DFT results

Interstitial As in zinc-blende GaAs (space group F-43m) (charge 0, spin 1/2, about Cs symmetry, nucleus: As with 3 Ga at 2.35 to 2.73 Å and 1 As at 2.38 Å, part of the defect and with the most spin) was studied in PBEsol on HSE06 geometries, where its quadrupole coupling eQVzz/h of ⁷⁵As equals -138 MHz and its net spin on the atom (in its Voronoi cell) equals 0.339 electrons.